First-principles data

crystal; system; theory; remark; result
Al_Ga-doped α-Ga₂O₃ (R-3c) at 3.12% Ga-site occupancy (1.3×10^21 cm^-3); periodic dopants in the neutral charge state, lattice vectors of the r2SCAN-relaxed undoped host, spin-orbit effects omitted; LAK on r2SCAN geometries; not checked against measurements; "computed band gap of the undoped host 3.834 eV; computed gap between the doped cell's filled and empty bands (at the sampled k-points) 3.860 eV"
Tl-doped In₂O₃ (Ia-3, 4.8×10²⁰ cm⁻³, 1.56% of In sites substituted); neutral dopants periodically arranged on sites of symmetry 2 with 6-fold oxygen coordination, undoped lattice constants from r2SCAN, SOC omitted; r²SCAN; not checked against measurements; computed band gap of the undoped host 1.647 eV